Simulation summary

Compound & Symmetry & Case & Method & Energy of formation [eV/atom] \\
\hline
KTaF$_{6}$ & No. 148 & non-spin-polarized & DFT-r2SCAN & -3.50 \\
TiTc$_{2}$O$_{6}$ & No. 162 & non-spin-polarized & r2SCAN+U & -2.21 \\
Rb2Te & I41/amd & - & r2SCAN+rVV10 & -1.02 \\
LiCuS & No. 1 & - & DFT-HSE06 & -0.87 \\
AcPuSn & No. 139 & - & DFT-PBE & -0.47 \\
LiHf$_{2}$AsSe$_{3}$ & No. 2 & - & DFT-r2SCAN & -1.37 \\
CrFeCoSi & F-43m & - & DFT-PBE & -0.28 \\
CsAgCrO$_{4}$ & No. 1 & - & DFT-r2SCAN & -1.63 \\